At the a test of r2SCAN+U's magnetic order (no splitting calculated) level, MgMo3O6 (space group C2) (remark: not an altermagnet) shows a mean altermagnetic splitting in HSE06 of 0.000 eV.

According to a test of r2SCAN's magnetic order (no splitting calculated), Co2SiO4 (space group Fddd) (remark: not an altermagnet) has a mean altermagnetic splitting in HSE06 of 0.000 eV.

According to a test of r2SCAN+U's magnetic order (no splitting calculated), Fe11O16 (iron oxide) (space group Cc) (remark: not an altermagnet) has a mean altermagnetic splitting in HSE06 of 0.000 eV.

At the a study of an altermagnet's splitting in HSE06 (with r2SCAN+U's k-mesh correction) level, β-MnO2 (space group P42/mnm) (remark: from a coarse k-mesh) shows a mean altermagnetic splitting in HSE06 of 0.099 eV.